Computed values

With BEEF-vdW on rev-vdW-DF2 geometries, we obtain for an ordered monolayer of the amine C10H6F17N (R-NH2 → RNH2*, R = 1H,1H,2H,2H-perfluorodecyl) on bare Au(111) substrate (2.29 molecules/nm², 1 per cell) (remark: not checked against measurements; without the herringbone reconstruction) a reaction energy per molecule (from the uncoated surface and the gas, negative if favourable) of -1.16 eV and a work function of the uncoated surface of 5.37 eV.